Computed values

Compound  Case  Method  Remark  Log10 of the reaction probability per collision from the gas (300 °C, if the layer doesn't block it)
NH₃* → NH₂* + H* on Ru(101̄5) precovered with 1.2 dmbd nm⁻²  1.69 nm² cell, dmbd: 2,3-dimethylbutadiene  harmonic transition-state theory on RPBE//rev-vdW-DF2  any barrier to entering the layer is left out  -3.6
reaction Rh(acac)(cod)* → Rh(cod)* + acac* on Rh(111) precovered with 7.6 O per nm²  1.57 nm² cell, acac: acetylacetonate, cod: 1,5-cyclooctadiene  harmonic transition-state theory on optB88-vdW//rev-vdW-DF2  the same calculation in rev-vdW-DF2 missed its lab check on clean surfaces' barriers; the layer has a lower arrangement that the search missed; the layer rearranges into a higher form than its reference, and a lower one may exist; the search may have missed a lower arrangement of the layer; may be too fast, as any rise to the separated fragments isn't counted  0.0
reaction Mo((CH3)3CN)2Cl2* → Mo(CH3C(CH2)(CH3)N)((CH3)3CN)Cl2* + H* on Mo(110) precovered with 9.1 NH per nm²  cell cross-section 1.75 nm^2  harmonic transition-state theory on optB88-vdW//rev-vdW-DF2  the same calculation in rev-vdW-DF2 missed its lab check on clean surfaces' barriers; the layer has a lower arrangement that the search missed; the layer rearranges into a higher form than its reference, and a lower one may exist; may be too fast, as any rise to the separated fragments isn't counted  0.0
reaction Ir(C2H4)2(Cp)* → Ir(cyclo[CCHCHCHCH])(C2H4)2* + H* on Ir(211) precovered with 1.6 (Cp) per nm²  cell cross-section 1.82 nm^2  harmonic transition-state theory on optB88-vdW//rev-vdW-DF2  the same calculation in rev-vdW-DF2 missed its lab check on clean surfaces' barriers; may be too fast, as any rise to the separated fragments isn't counted  0.0